Calculated properties

When CaPt3P2F2 (C2/m, no. 12) is calculated with r²SCAN, the volume is 17.2 Å³ per atom.
When a (0001) slab of WRe3C2 (P3m1, no. 156) is calculated with r²SCAN, the surface energy is 3.66 J/m².
We ran r2SCAN+rVV10 on ScAs3Se6 (Cm, no. 8) and found that its formation energy is -0.58 eV per atom.
We ran DD-r2SCANH with spin-orbit coupling on NbVO5 (Cm, no. 8) and found that its excess of the least direct gap over the band gap by DD-r2SCANH is 0.39 eV.
When Ta4Mn (R-3m, no. 166) is calculated with r²SCAN, the shear modulus is 54 GPa and the Young's modulus is 150 GPa.
When Ca4SnBi4 (Cmce, no. 64) is calculated with r²SCAN, the density is 6.39 g/cm³, the energy above competing phases is 66 meV/atom, the cohesive energy is 3.07 eV/atom and the states at Fermi level is 0.20 per eV per atom.
We ran HSE on Fe3GaO6 (Pna2_1, no. 33) and found that its net magnetic moment is 0.00 μB per atom.
When ringwoodite (Mg2SiO4) is calculated with r2SCAN+rVV10, the formation energy is -3.08 eV per atom. Measurements on it find a formation enthalpy of -2133.2 kJ/mol (γ (spinel), 298 K, assessed from calorimetry and phase equilibria).
We ran r²SCAN on SrScF5 (P-1, no. 2) and found that its theoretical band gap is 6.27 eV.
We ran r2SCAN+rVV10 on AgRuO(PO4) (Pnna, no. 52) and found that its net magnetic moment is 0.00 μB per atom.
We ran r²SCAN on Sr4CaSi2 (Pnma, no. 62) and found that its density is 3.06 g/cm³, its energy above competing phases is 64 meV/atom, its cohesive energy is 3.03 eV/atom and its states at Fermi level is 0.26 per eV per atom.
We ran r2SCAN+rVV10 on Sb4As2Te3 (Cm, no. 8) and found that its volume is 29.5 Å³ per atom.
We ran r2SCAN+U on Mn2O(AsO4) (C2/c, no. 15) and found that its shear modulus is 53 GPa and its Young's modulus is 137 GPa.
We ran r²SCAN on Eu3Dy2Si3 (Cmm2, no. 35) and found that its volume is 26.4 Å³ per atom.
When PdTiS2 (C2/m) is calculated with r2SCAN+rVV10, the density is 5.48 g/cm³, the energy above competing phases is 40 meV/atom, the cohesive energy is 5.01 eV/atom and the states at Fermi level is 0.37 per eV per atom.
We ran r²SCAN on Ba2HfNbTe6 (P2_1/c, no. 14) (remark: the magnetic order is undecided) and found that its net magnetic moment is 0.10 μB per atom.